DFT results

- ZrCu2Si2 in I4/mmm, (100) surface, 7.4 Å film: HSE06 (remark: doubtful: it includes the strain energy of another functional's geometry) surface energy σ 1.94 J/m2
- TaGeSb in P4/nmm, (100) facet, 7.4 Å film: PBEsol surface energy σ 1.68 J/m2
- hexagonal UPt3, (0001) facet, 9.9 Å film: r2SCAN (remark: doubtful) surface energy σ 1.38 J/m2
- HfMoN2 in Pnma, (010) facet, 6.0 Å film: r2SCAN surface energy σ 2.39 J/m2